DFT results

rev-vdW-DF2 gives the band of the antisymmetric N-H stretch of weakly hydrogen-bonded NH2 bonded to Si (9 modes per cell) on β-Si3N4(0001) with NH2 and NH coverages of 6.0 and 6.0 nm⁻² (slab model with a cell area of 1.5 nm²) (remark: such values missed their lab check in r2SCAN+rVV10) an intensity-weighted mean harmonic frequency of 3491 1/cm.